Computed values

## Zr3Pd2Ga4 [C2/m]
r2SCAN meta-GGA results
interband ε2 (0.5 eV): 64
interband ε2 (0.75 eV): 52
interband ε2 (1 eV): 32
interband ε2 (1.25 eV): 25
interband ε2 (1.5 eV): 22
interband ε2 (2 eV): 18

## Ca3Zn3Ga [C2/m, no. 12]
r2SCAN meta-GGA results
interband ε2 (3 eV): 6.5
interband ε2 (5 eV): 3.9